DFT results

| compound | symmetry | case | theory | remark | result |
|---|---|---|---|---|---|
| CdZn2BeS4 | I-42m | P at the S position (P(S)) | the study of a defect (r2SCAN+rVV10, along one configuration coordinate) | - | acceptor emission bandwidth at RT 0.36 eV; Huang-Rhys factor of the defect 10.7 |
| RbLi2Mn3SbAs2 | P4/nmm | - | r²SCAN | - | G-modulus 23 GPa; Young's modulus 55 GPa |
| ThPd2Ge2 | I4/mmm | - | r²SCAN | - | mass density 10.35 g/cm3; energy above the convex hull of competing phases -49 meV per atom; cohesive energy 5.22 eV atom⁻¹; density of states at the Fermi level 0.42 per eV per atom |
| BaSr2Mg2Cu2P4 | P-3 | - | HSE | - | theoretical electronic band gap 1.01 eV |
| delafossite CuScO2 | R-3m | neutral missing O atom (v(O)) | r²SCAN | - | vacancy-induced Δμ_tot 0.00 Bohr magnetons |
| La2Pb5Sn3 | Cmmm | (010) slab | r²SCAN | - | surface energy σ 0.29 J m-2 |
| ScZrCu2As3 | P21/m | (102) slab | r²SCAN | - | work function φ 4.48 eV |
| Sc5CoGa2 | Pbam | (110) slab | r²SCAN | - | surface energy σ 1.38 J m-2 |
| Ti2V3B2N3 | Cmmm | - | r²SCAN | - | mass density 5.63 g/cm3; energy above the convex hull of competing phases 40 meV per atom; cohesive energy 6.37 eV atom⁻¹; density of states at the Fermi level 0.41 per eV per atom |
| MgB4 | C2/m | - | HSE | - | theoretical electronic band gap 0.00 eV |
| HfRh2Pt6 | P-31m | - | r²SCAN | - | bulk modulus B 247 GPa |
| boron sillenite (Bi12BO20) | - | - | r²SCAN | - | formation energy from the elements -1.34 eV atom⁻¹ |
| La3Mg3HfTaO12 | Ia-3 | - | r²SCAN | - | V/N 13.6 Å³/atom |
| LaLu(BO3)2 | P-1 | (001) slab | r²SCAN | - | surface energy σ 0.74 J m-2 |
| Rb2AgVTe4 | Fddd | - | r2SCAN+rVV10 | - | V/N 36.0 Å³/atom |
| BaAuSb | F-43m | (100) slab | r²SCAN | perhaps lowered by a distortion | surface energy σ 0.27 J m-2 |